DFT results

C diffusion along the coincidence interface of Mo(110) with N-terminated wurtzite AlN(000-1) (commensurate 6:5 interface supercell, rotated 19.5°, AlN strained 1.4%/-0.6%) was studied in DFT-r2SCAN (remark: this method missed its lab check; an idealized interface; some host atoms leave their sites in the lowest form), where its energy of the interstitial C above the most stable state of C there equals 0.00 eV.